At the r²SCAN level, LiCoOSe [R3m] shows a directional harmonic mean hole mass ⟨1/m_h*⟩⁻¹ of 3.468 m_e.